Calculated properties

orthorhombic HfPt₈Ta₃ (Immm) | r2SCAN | mean interatomic distance between tantalum and its 10 nearest neighbouring atoms: 2.782 Å